First-principles data

PBE0-D3(BJ) gives the gas-phase reaction HfF3(OH) → HfF3 + OH a Hf-O distance to the leaving ligand in the reactant of 1.889 Å, a total Wiberg-Mayer bond order to the leaving ligand of 1.07, a relaxed force constant of the bond that breaks of 473 N/m, a Bader charge on the leaving ligand in the reactant of -0.65 e and an electronic dissociation energy to unrelaxed fragments of 569 kJ/mol.
PBE0-D3(BJ) gives the gas-phase reaction Hf(NMe2)3(OiPr) → Hf(NMe2)3 + OiPr a Hf-O distance to the leaving ligand in the reactant of 1.930 Å, a total Wiberg-Mayer bond order to the leaving ligand of 0.97, a relaxed force constant of the bond that breaks of 355 N/m, a Bader charge on the leaving ligand in the reactant of -0.68 e and an electronic dissociation energy to unrelaxed fragments of 523 kJ/mol.
PBE0-D3(BJ) predicts that the gas-phase reaction Hf(OH)(OMe)3 → Hf(OMe)3 + OH has a Hf-O distance to the leaving ligand in the reactant of 1.934 Å, a total Wiberg-Mayer bond order to the leaving ligand of 0.96, a relaxed force constant of the bond that breaks of 250 N/m, a Bader charge on the leaving ligand in the reactant of -0.69 e and an electronic dissociation energy to unrelaxed fragments of 551 kJ/mol.
PBE0-D3(BJ) gives the gas-phase reaction Hf(OMe)3(OtBu) → Hf(OMe)2(OtBu) + OMe a Hf-O distance to the leaving ligand in the reactant of 1.916 Å, a total Wiberg-Mayer bond order to the leaving ligand of 0.96, a relaxed force constant of the bond that breaks of 405 N/m, a Bader charge on the leaving ligand in the reactant of -0.68 e and an electronic dissociation energy to unrelaxed fragments of 505 kJ/mol.
PBE0-D3(BJ) predicts that the gas-phase reaction Hf(OH)(OMe)3 → Hf(OH)(OMe)2 + OMe has a Hf-O distance to the leaving ligand in the reactant of 1.913 Å, a total Wiberg-Mayer bond order to the leaving ligand of 0.97, a relaxed force constant of the bond that breaks of 408 N/m, a Bader charge on the leaving ligand in the reactant of -0.67 e and an electronic dissociation energy to unrelaxed fragments of 505 kJ/mol.
PBE0-D3(BJ) predicts that the gas-phase reaction Hf(OMe)3(OEt) → Hf(OMe)3 + OEt has a Hf-O distance to the leaving ligand in the reactant of 1.916 Å, a total Wiberg-Mayer bond order to the leaving ligand of 0.97, a relaxed force constant of the bond that breaks of 399 N/m, a Bader charge on the leaving ligand in the reactant of -0.67 e and an electronic dissociation energy to unrelaxed fragments of 506 kJ/mol.
PBE0-D3(BJ) gives the gas-phase reaction Hf(MeCp)(OH)3 → Hf(MeCp)(OH)2 + OH a Hf-O distance to the leaving ligand in the reactant of 1.963 Å, a total Wiberg-Mayer bond order to the leaving ligand of 0.93, a relaxed force constant of the bond that breaks of 293 N/m, a Bader charge on the leaving ligand in the reactant of -0.68 e and an electronic dissociation energy to unrelaxed fragments of 543 kJ/mol.
PBE0-D3(BJ) predicts that the gas-phase reaction HfBr(OMe)3 → HfBr(OMe)2 + OMe has a Hf-O distance to the leaving ligand in the reactant of 1.896 Å, a total Wiberg-Mayer bond order to the leaving ligand of 1.03, a relaxed force constant of the bond that breaks of 435 N/m, a Bader charge on the leaving ligand in the reactant of -0.64 e and an electronic dissociation energy to unrelaxed fragments of 517 kJ/mol.
PBE0-D3(BJ) predicts that the gas-phase reaction HfCl3(OPh) → HfCl3 + OPh has a Hf-O distance to the leaving ligand in the reactant of 1.876 Å, a total Wiberg-Mayer bond order to the leaving ligand of 1.08, a relaxed force constant of the bond that breaks of 464 N/m, a Bader charge on the leaving ligand in the reactant of -0.59 e and an electronic dissociation energy to unrelaxed fragments of 485 kJ/mol.